Computed values

Crystal, Symmetry, System, Functional, Remark, Surface energy [J/m2]
Pb2CdS3(001) surface, "Immm, orthorhombic", 12.1-Å-thick slab, DFT-r2SCAN, -, 0.34
Hf2TiNi, P4/mmm, "(110) surface, 11.0 Å film", DFT-PBEsol, -, 1.86
LaPdSn2(001) surface, "Cmcm, orthorhombic", 4.6-Å-thick slab, PET-OMAD-S (machine-learned potential), -, 0.80
IrRh2CoAl4(11-20) surface, "R-3m, rhombohedral", 8.3-Å-thick slab, DFT-r2SCAN, -, 2.13
BeCdHgTe3(010) surface, "Cm, monoclinic", 10.9-Å-thick slab, PET-MAD-S 1.6 (machine-learned potential), -, 0.24
Y8RuCu2(110) surface, "C2/m, monoclinic", 9.6-Å-thick slab, MACE-MPA-0 (machine-learned potential), -, 0.88
Hf2Sn(101) surface, "I4/mcm, tetragonal", 12.9-Å-thick slab, PET-OMAD-S (machine-learned potential), -, 1.60
ZnVO3, Cmcm, "(010) surface, 5.1 Å film", DFT-PBEsol, -, 0.76
Mo2CrRuN4, P-3m1, "(10-10) surface, 4.9 Å film", DFT-HSE06, doubtful: it includes the strain energy of another functional's geometry, 1.48
CrB-type MnB(100) surface, -, 7.3-Å-thick slab, DFT-r2SCAN, -, 3.31
Ca2CuGe2(010) surface, "C2/m, monoclinic", 8.6-Å-thick slab, DFT-PBEsol, -, 1.14
LaCu2P2(101) surface, "I4/mmm, tetragonal", 11.0-Å-thick slab, DFT-r2SCAN, -, 1.05
Y6CSe5(010) surface, "C2/m, monoclinic", 11.9-Å-thick slab, DFT-r2SCAN, -, 0.88
Mo2CoNi(100) surface, "I4/mmm, tetragonal", 7.4-Å-thick slab, DFT (LDA), doubtful: it includes the strain energy of another functional's geometry, 3.15
EuFCl, P4/nmm, "(100) surface, 6.0 Å film", PET-OMat-S (machine-learned potential), -, 0.43
Ba2GeO2S2(010) surface, "P21/m, monoclinic", 6.1-Å-thick slab, N12, doubtful: it includes the strain energy of another functional's geometry, 0.23